{"compound": "tetragonal LiFeSi2O6", "space_group": "I-42d", "method": "r2SCAN+U", "remark": "the magnetic order is undecided", "maximum on-site magnetic moment [μ_B]": 3.82, "Js [T]": 0.00, "E(lowest non-FM order) − E(FM) [meV per magnetic atom]": 0.0}
{"compound": "monoclinic CoIn2Te4", "space_group": "Cm", "method": "r2SCAN", "remark": "the magnetic order is undecided", "maximum on-site magnetic moment [μ_B]": 2.33, "Js [T]": 0.05, "E(lowest non-FM order) − E(FM) [meV per magnetic atom]": -108}